Computed values

Within PW91, a 2D sheet of In2Ga2SSe3 (biaxial strain ε_∥ = +1.2%) (remark: doubtful) is found to have a CBM depth below vacuum of 4.68 eV.

A 2D sheet of SnGeSe4 was studied in HSE06@PBE, where its CBM depth below vacuum equals 5.49 eV.

Within LDA, a 2D sheet of SnPbSSe (biaxial strain ε_∥ = +1.5%) (remark: doubtful) is found to have a CBM depth below vacuum of 3.73 eV.

A 2D sheet of SnTe (tin telluride) was studied in PBEsol, where its CBM depth below vacuum equals 4.18 eV.

A sheet of MoSe2 was studied in r²SCAN+rVV10+SOC, where its CBM depth below vacuum equals 4.02 eV.

Within WC, a 2D sheet of PbBi2Se4 (in-plane uniaxial ε = +3%, ⊥ shortest lattice translation) is found to have a CBM depth below vacuum of 5.27 eV.

Within PBE, a 2D sheet of Hf3S4Se2 is found to have a CBM depth below vacuum of 5.02 eV.

Within PBE+D3, a 2D sheet of Bi2S3 (bismuth sulfide) is found to have a CBM depth below vacuum of 5.30 eV.

A 2D sheet of Mo2SSe3 was studied in HSE06 (remark: doubtful), where its CBM depth below vacuum equals 4.12 eV.

Within HSE06@PBE, a 2D sheet of Sb2Se2Te (biaxial strain ε_∥ = +3%) is found to have a CBM depth below vacuum of 4.89 eV.

A sheet of WSeTe was studied in r²SCAN, where its CBM depth below vacuum equals 3.61 eV.

A sheet of WMoS4 (+4% biaxial strain in its plane) was studied in r²SCAN, where its CBM depth below vacuum equals 4.89 eV.

A 2D sheet of InTe (indium monotelluride) was studied in LAK, where its CBM depth below vacuum equals 3.71 eV.

A 2D sheet of Ga4SeS3 (ΔL/L_0 = +1.6% along the in-plane direction orthogonal to a shortest lattice vector, other dimensions clamped) was studied in r²SCAN (remark: doubtful), where its CBM depth below vacuum equals 3.79 eV.

A 2D sheet of WS2 (tungsten disulfide) was studied in SCAN, where its CBM depth below vacuum equals 3.98 eV.

Within PBEsol, a 2D sheet of MoS2 (molybdenum disulfide) is found to have a CBM depth below vacuum of 4.15 eV.

A 2D sheet of GeSe (germanium selenide) (biaxial strain ε_∥ = -0.5%) was studied in PBE (remark: doubtful), where its CBM depth below vacuum equals 3.32 eV.

A 2D sheet of HfSSe (biaxial strain ε_∥ = +2.4%) was studied in HSE06@PBE (remark: doubtful), where its CBM depth below vacuum equals 4.53 eV.

A 2D sheet of InBiSTe2 was studied in PW91 (remark: doubtful), where its CBM depth below vacuum equals 5.38 eV.

Within revPBE, a sheet of GaSe (+2% biaxial strain in its plane) is found to have a CBM depth below vacuum of 3.84 eV.

Within HSE06@PBE, a 2D sheet of MgCl2 (magnesium chloride) is found to have a CBM depth below vacuum of 1.71 eV.

A 2D sheet of PtPdS4 (biaxial strain ε_∥ = +1.5%) was studied in PBE0@PBE, where its CBM depth below vacuum equals 4.78 eV.

Within PBEsol, a 2D sheet of Ga4Te2SeS (biaxial strain ε_∥ = +2.4%) (remark: doubtful) is found to have a CBM depth below vacuum of 4.27 eV.

A 2D sheet of GeBi2Te4 (uniaxial Δa/a_0 = +2%, with a the shortest lattice vector) was studied in PBEsol (remark: doubtful), where its CBM depth below vacuum equals 4.50 eV.

A 2D sheet of In2TeSe was studied in HSE06 (remark: doubtful), where its CBM depth below vacuum equals 4.13 eV.

A 2D sheet of InS (indium monosulfide) (uniaxially strained by +4.5% along a shortest lattice vector, transverse dimensions unchanged) was studied in PBEsol, where its CBM depth below vacuum equals 4.75 eV.

A 2D sheet of WMoSe4 (uniaxial Δa/a_0 = +1.5%, with a the shortest lattice vector) was studied in PBE, where its CBM depth below vacuum equals 3.82 eV.

A sheet of Pt4S5Te2Se was studied in HSE03 (remark: doubtful), where its CBM depth below vacuum equals 4.05 eV.

Within LDA, a 2D sheet of ZnBi2Te4 (biaxial strain ε_∥ = +2.4%) is found to have a CBM depth below vacuum of 4.69 eV.

A 2D sheet of GeSb2Te4 (GST124) was studied in r²SCAN, where its CBM depth below vacuum equals 4.17 eV.

A 2D sheet of PtSe2 (platinum diselenide) (biaxial strain ε_∥ = -1.5%) was studied in PBE+SOC, where its CBM depth below vacuum equals 4.28 eV.

A 2D sheet of Hf4TiSnS12 was studied in PBEsol, where its CBM depth below vacuum equals 5.85 eV.